formula; symmetry; case; theory; WF [eV]; experiment
Zn₃Au₃Ag₂; Immm, no. 71; (114)-oriented surface; DFT-r2SCAN; 4.70; -
ZrFe3; Pm-3m; (310) surface; DFT-r2SCAN; 3.72; -
TaTiN₂; P4/mmm, no. 123; (210)-oriented surface; DFT-r2SCAN; 3.05; -
Zr₄N; P2/m, no. 10; (201̄)-oriented surface; DFT-r2SCAN; 3.71; -
rock-salt TaC; Fm3̄m, no. 225; (100)-oriented surface; DFT-r2SCAN; 3.59; TaC (Fm-3m): work function 3.8 eV
SrMg5Al2; Immm; (110) surface; DFT-r2SCAN; 3.01; -
Th2Ge; I4/mcm; (332) surface; DFT-r2SCAN; 3.39; -
InHgMg; P6̄2m, no. 189; (101̄0)-oriented surface; DFT-r2SCAN; 4.03; -